Task: estimate the DFT-LDA result for Hf0.5Zr0.5O2:(Gd,F) in the polar Pca2₁ phase, 3.12% cation-site Gd and 1.56% anion-site F (relaxed lattice parameters and positions (zero stress), one Zr16Hf15GdO63F SQS, no configurational averaging) (remark: not checked against measurements).
Answer: VRH bulk modulus 229 GPa and isotropic aggregate shear modulus, (GV + GR)/2 112 GPa

Task: estimate the PBEsol ΔSCF on r2SCAN+rVV10 geometries result for a Ti atom (bonded to 4 O) of gaseous tetrakis(tert-butoxo)titanium (Ti(OtBu)4) (isolated-molecule calculation) (remark: its calibration, in a metal, may not carry over; less sure for a transition metal in a compound).
Answer: Ti 2p3/2 CEBE (vs. vacuum, calibrated to one measured line) 461.84 eV

Q: What does scalar-relativistic ωB97M-V give for an isolated neutral Nb–Xe atom pair (lowest-energy electronic solution found, head-on encounter, energy as ECM) (remark: not checked against measurements)?
A: The distance of closest approach r0 at E = 1 eV is 2.412 angstrom, the distance of closest approach r0 at E = 3 eV is 2.185 angstrom, the distance of closest approach r0 at E = 10 eV is 1.892 angstrom, the distance of closest approach r0 at E = 30 eV is 1.597 angstrom, the distance of closest approach r0 at E = 100 eV is 1.272 angstrom and the distance of closest approach r0 at E = 300 eV is 0.979 angstrom.

Task: estimate the PBE0-D3(BJ)//ωB97X-D3(BJ) result for gaseous Mo(PF3)2 (name: bis(trifluorophosphine)molybdenum) (remark: a ground state's spin is unsure).
Answer: electronic energy of the singlet state with respect to the triplet state 0.18 eV

Q: What does PBE0-D3(BJ) give for gaseous Fe(CO)4(NMe3)?
A: The shortest Fe-C bond in the coordination sphere of the central atom is 1.756 angstrom, the maximum Fe-C distance between the central atom and its ligands is 1.782 angstrom, the interatomic distance between the central iron atom and the nitrogen atom of the ligand is 2.119 angstrom, the q_IAO of the central Fe is 0.55 e and the Bader partial charge on the Fe centre is 0.77 e.

Task: estimate the PBEsol on r2SCAN geometries result for an extra Cu atom in amorphous Hf2Si2O5N2 (mean over cells' lowest sites) (remark: not checked against measurements; a learned potential made the glass).
Answer: (2+/+) thermodynamic transition level above the valence band edge 0.17 eV and (+/-) thermodynamic transition level above the valence band edge 2.17 eV

Q: What does r2SCAN+rVV10 give for acetylacetone (enol) adsorbed on Si(100)-(2×1), with one H on each dimer atom (adsorbed without dissociation, 0.85/nm²) (remark: at best metastable, as a reacted form is lower in r2SCAN+rVV10)?
A: The deformation energy of the substrate is 0.06 eV, the adsorbate preparation energy is 0.02 eV, the interaction energy of the deformed adsorbate and surface is -0.48 eV and the nonlocal correlation contribution to the adsorption energy (dispersion) is -0.37 eV.

Task: estimate the r2SCAN+rVV10//rev-vdW-DF2 result for the dissociation step *CH3C(CH3)NCCH2 → *CH3C(CH3)NC + *CH2 on the (111) facet of NiSi terminated by both Ni and Si (remark: the same calculation in rev-vdW-DF2 missed its lab check).
Answer: reaction barrier measured from the adsorbed reactant 0.75 eV

Task: estimate the B3LYP-D4/C-PCM result for Ge–O bond cleavage in GeCl(OH)2-OGeH3 (a cluster model of GeO2) by HF together with H3O⁺ in aqueous solution (1 M pre-complexed etchant, +3 explicit H2O, associative route) (remark: this method missed its lab check).
Answer: Gibbs energy change at 25 °C on going from the structure at the foot of the ωB97M-V barrier to the one at its top 32.6 kJ/mol

Q: What does RPBE on rescaled rev-vdW-DF2 geometries give for Ag-doped Ru(0001) (one substitutional dopant, site 2.1 Å below the surface) (remark: the same calculation in rev-vdW-DF2 missed its lab check on pure metals)?
A: The E_sub (Ag replacing Ru, solid Ag and Ru as references) is 2.02 eV and the energy of the impurity at this site relative to the same kind of site 4.2 Å deep (negative means more stable here) is 0.28 eV.

Task: estimate the r2SCAN on HSE06 geometries result for Fe substituting for Zr in monoclinic ZrO2 [P21/c, monoclinic] (charge 0, spin 2, about C1 symmetry, nucleus: O with 1 Fe at 2.03 Å and 2 Zr at 2.08 to 2.14 Å, 2.03 Å from the atom with the most spin) (remark: the ground state is unsure; in a test radical the isotropic part was over 25% off the all-electron value).
Answer: isotropic ¹⁷O HFCC -21.7 MHz and anisotropic part b of the ¹⁷O hyperfine interaction (A∥ = a_iso + 2b) -4.06 MHz

Task: estimate the optB88-vdW//rev-vdW-DF2 result for the reaction Ti(NH2)Cl3* → Ti(NH2)Cl2* + Cl* on N/Ti-terminated TiN(100) (remark: the same calculation in rev-vdW-DF2 missed its lab check).
Answer: reaction barrier measured from the adsorbed reactant 1.15 eV

Q: What does ωB97M-V//ωB97X-D3(BJ) give for gaseous BH(OSiMe3) (name: hydrido(trimethylsiloxo)boron) (remark: not checked against measurements)?
A: The adiabatic ionisation energy is 5.49 eV.

Q: What does DFT (r2SCAN) give for orthorhombic Pca2₁ HfO2 with Ce on 12.5% of cation sites, the dopants ordered in consecutive neighbouring cation planes perpendicular to the polar phase's b axis (zero stress, Hf28Ce4O64 supercell, homogeneous switching via Pbcm with O atoms crossing the cation planes) (remark: not checked against measurements)?
A: The polarization switching barrier is 175.5 meV per formula unit, the ΔE between final and initial polarization states, E_final − E_initial, with dopants kept on their original sites is -0.2 meV per formula unit and the Ps along c (ΔP/2) is 73.1 μC cm⁻².

Task: estimate the r2SCAN+rVV10 result for the band of the Si-N stretch of NH2 bonded to Si (mixed with the motion of the slab's own bonds; 4 modes per cell) at the reacting site before the step N-H* + MoF6 → N-MoF5* + HF on β-Si3N4(0001) with 6.0 NH2 and 6.0 NH per nm² (1.5 nm² cell) (remark: such values missed their lab check in r2SCAN+rVV10).
Answer: harmonic freq. (intensity-weighted avg.) 834 cm^-1 and harmonic frequency ω of the deuterated analog (D for H) 790 cm^-1

Q: What does HSE06-D3(BJ)//r2SCAN+rVV10 give for the etch step Cl2(g) → Cl (on 1 O) + Cl (on 1 Zn) (Cl2 breaking its Cl-Cl bond) on unpassivated surface of amorphous InGaZnO4 (1.16 nm² surface cell) (remark: not checked against measurements; one patch of a glass that a learned potential made)?
A: The ΔE_ads prior to reaction (< 0 when bound) is -0.62 eV and the energy of the product state with respect to the non-interacting reactants is -1.09 eV.

Q: What does r2SCAN+rVV10 give for a free-standing (001) film of 6 cation layers cut from monoclinic (P21/c) HfO2 (with 1 H2O taken up on each face per 26 Å² cell) (remark: not checked against measurements)?
A: The tensile (+) or compressive (−) surface stress along the cell's 5.09 Å axis is 0.44 N/m, the surface stress perpendicular to the 5.09 Å cell edge (tensile positive) is 1.52 N/m and the magnitude of the shear component of the surface stress along the 5.09 Å axis is 0.75 N/m.

Q: What does DFT (r2SCAN) give for S interstitial migration in W [Im-3m, cubic] (rate-limiting transition state for 3D diffusion, S adjacent to 6 W)?
A: The Bader charge on S is -1.25 e and the Bader atomic volume of sulfur is 12.9 Å^3.

Q: What does PBE0-D3(BJ)//ωB97X-D3(BJ) give for gaseous SiH2FCl (name: chlorofluorosilane)?
A: The vertical ionization energy is 11.71 eV and the adiabatic ionisation energy is 11.37 eV.

Q: What does scalar-relativistic LDA give for an isolated pair of neutral K and La atoms (lowest electronic state found, classical scattering by the repulsive part of the potential, by centre-of-mass energy) (remark: not checked against measurements)?
A: The transport cross section at 100 eV is 4.85 Å², the transport cross section at 300 eV is 2.87 Å², the transport cross section at 1000 eV is 1.44 Å² and the transport cross section at 3000 eV is 0.719 Å².

Task: estimate the transition-state theory on rev-vdW-DF2//r2SCAN+rVV10 result for MoCl5 adsorbed on a full inhibitor layer of ethanol (bound by EtOH + OH* → C2H5O* + H2O; 3.4 per nm²), less one molecule per cell, on amorphous SiO2 surface bearing 4.1 OH groups per nm² (1.45 nm² supercell) (remark: not checked against measurements; one patch of a glass that a learned potential made; the slab has a lower form; with estimated vibrations).
Answer: Arrhenius desorption activation energy of the intact molecule at 400 °C 0.88 eV, log10 k_des (k_des in s⁻¹) for desorption of the intact molecule at 250 °C 9.0, log10 k_des (k_des in s⁻¹) for desorption of the intact molecule at 400 °C 11.0 and log10 k_des (k_des in s⁻¹) for desorption of the intact molecule at 550 °C 12.2

Q: What does r2SCAN+rVV10 give for a substrate-free film of 6 cation layers cut parallel to (10-10) from a wurtzite-type GaN crystal (P63mc) (under -2% biaxial strain, clean surfaces) (remark: the same calculation in HSE06 missed its lab check; the k-mesh can miss a band edge)?
A: The average bulk-referenced IP of the two surfaces is 6.01 eV.

Q: What does optB88-vdW on rev-vdW-DF2 geometries give for an ordered monolayer of the thiol C2H6S (R-SH → RS* + ½ H2, R = ethyl) on pristine Ta(110) (5.21 × 10¹⁴ molecules/cm², 2 per cell) (remark: not checked against measurements; noisy by about 0.05 eV)?
A: The work function of the bare surface is 4.99 eV.

Task: estimate the non-spin-polarized r2SCAN+rVV10//rev-vdW-DF2 result for the reaction Ni(tmeda)* → Ni* + tmeda* on δ-Ni2Si(100) (tmeda: tetramethylethylenediamine) (remark: the same calculation in rev-vdW-DF2 missed its lab check; these minima needn't be the lowest).
Answer: forward activation energy from the local minimum immediately preceding the transition state 1.013 eV and Ea,rev from the local minimum directly following the TS 0.889 eV

Q: What does rev-vdW-DF2 on r2SCAN+rVV10 geometries give for one Ti atom on free-standing pristine monolayer 1T-TiS2 (remark: not checked against measurements)?
A: The out-of-plane migration barrier through the layer from the landing site is 1.69 eV.

Q: What does HSE06+rVV10 on r2SCAN+rVV10 geometries give for one Ti atom on suspended single-layer 1H-MoS2 with one O substituting for S on the upper side (remark: the same calculation in r2SCAN+rVV10 missed its lab check; a lower state that displaces an atom of the sheet isn't counted)?
A: The maximum binding energy over all sites, relative to the free atom (positive = bound) is 3.34 eV and the energy of the lowest-energy site referenced to the adatom on the pristine sheet is -1.12 eV.

Q: What does scalar-relativistic ωB97M-V give for an isolated neutral K–Ag atom pair (lowest-energy electronic solution found, head-on encounter, energy as ECM) (remark: not checked against measurements)?
A: The distance of closest approach r0 at E = 1000 eV is 0.586 angstrom and the distance of closest approach r0 at E = 3000 eV is 0.398 angstrom.

Q: What does scalar-relativistic LDA give for an isolated neutral Sc–W atom pair (lowest-energy state found, with respect to the isolated atoms) (remark: not checked against measurements; lacks spin-orbit coupling, which matters here)?
A: The interaction energy at a separation of 1.6 Å is 1.679 eV, the interaction energy at a separation of 1.8 Å is -2.805 eV and the interaction energy at a separation of 2 Å is -3.878 eV.

Q: What does r2SCAN + Boltzmann transport (3- and 4-phonon scattering) give for MgO [Fm-3m, cubic] (remark: not checked against measurements)?
A: The isotopically pure lattice thermal conductivity at room temperature is 61.0 W/(m K).

Q: What does ωB97X-D3(BJ) give for gaseous PbCl⁺ (singlet, cation of: lead monochloride)?
A: The Hirshfeld charge on Pb is 1.09 e and the Hirshfeld charge on Cl is -0.09 e.

Task: estimate the transition-state theory on optB88-vdW//r2SCAN+rVV10 result for tetrakis(dimethylamido)hafnium adsorbed on a full inhibitor layer of butanethiol (bound by BuSH + OH* → C4H9S* + H2O; 2.7 per nm²) on amorphous TiO2 surface bearing 4.1 OH groups per nm² (lateral cell area 1.46 nm², under 10 Pa of gas) (remark: not checked against measurements; one patch of a glass that a learned potential made; with estimated vibrations).
Answer: lg θeq for molecular adsorption at 250 °C, with no reactions considered -0.4

Q: What does RPBE give for NbN [Fm-3m, cubic] (remark: in r2SCAN the structure is unstable, or nearly so, even before it's strained)?
A: The cell length a is 4.442 angstrom.
In experiments on it, a = 4.394 Å (NaCl type, 298 K).